According to DFT-PBEsol, a (10-10)-cut slab of TiV2 (thickness of about 13 Å, with substitution of the outermost V by Zn) has an avg. NN distance r_NN of 2.539 Å, a geometric thickness (center to center of the outermost atoms) of 11.88 Å and a nearest-neighbour distance from a substitution site to the rest of the slab of 2.595 Å.

According to DFT-PBEsol, a neutral Mo-on-Nb antisite (site 1 of 2) in TaNb3Mo4 [Pmmm] (32-atom cell) has an electronic density of states near the Fermi level (within about 0.4 eV) of 0.657 states/eV per atom.

At the DFT-r2SCAN level, the (001) surface of vanadium [Pm-3n] (film 4.1 angstroms in thickness) shows an avg. NN distance r_NN of 2.445 Å, a slab thickness between the outermost nuclei of 2.486 Å and a minimum distance between any two atoms of 2.320 Å.

At the MACE-MPA-0 (machine-learned potential) level, Ta2Nb2Ir [Fmmm] shows a V/N of 17.4 Å^3/atom.

According to r²SCAN+rVV10, a Se_{Te} center (site 3 of 4) in Mo3VTe8 [P-6m2] (on 1 of 24 sublattice sites) has an a of 3.546 Å, a c-axis lattice parameter of 28.20 Å, a mean distance between the dopant and its 3 nearest neighbours of 2.546 Å and a ΔV/V (per-atom volumes) of -0.769 %.

At the SG4 level, HfTi2Ga2 [P4/mbm] (remark: doubtful: it includes the strain energy of another functional's geometry) shows an enthalpy of formation of -0.48 eV/atom.

At the DFT-PBEsol level, the (110) surface of wolframite-type iron(II) molybdate (film 3.6 angstroms in thickness) shows a specific surface energy of 0.82 J/m^2.

According to DFT-HSE06, a v_{C} (q = 0) center (site 2 of 4) in Zr3Ta4C7 [P-1] (periodic cell with 42 atoms) has an electronic density of states near the Fermi level (within about 0.4 eV) of 0.202 states/eV per atom.

According to PET-MAD-S 1.6 (machine-learned potential), MgTi4N5 [Immm] has a V/N of 9.6 Å^3/atom.

According to MS1, a Te_{Se} center (site 2 of 2) in Hg4SSe3 [Pmn21] (on 1 of 12 sublattice sites) (remark: doubtful: it includes the strain energy of another functional's geometry) has a ΔE_sub of 0.03 eV.

According to DFT-r2SCAN, Cd2Ga8P8SeS [Pm] has an enthalpy of formation of -0.54 eV/atom.

According to DFT-PBEsol, SnGe3Se8 [C2] has a Hill shear modulus of 9.81 GPa, an aggregate Young's modulus Y (VRH) of 24.59 GPa and a Voigt-Reuss-Hill Poisson ratio ν_VRH of 0.253.

According to rev-vdW-DF2, a Pd_{Rh} center in RhSn2 [I4/mcm] (on 1 of 8 sublattice sites) has an electronic density of states near the Fermi level (within about 0.4 eV) of 0.387 states/eV per atom.

According to DFT-HSE06, Ni5O8 [C2/m] (remark: not the ground state; doubtful: it includes the strain energy of another functional's geometry) has an enthalpy of formation of -0.93 eV/atom.

At the mBEEF level, EuH2 [Pnma] shows a maximum spin magnetic moment on a single atom of 6.715 μB.

According to TM, a Ge_{Bi} center in Mg3Rh3Bi [R-3m] (on 1 of 4 sublattice sites) (remark: doubtful: it includes the strain energy of another functional's geometry) has a ΔE_sub of -1.08 eV.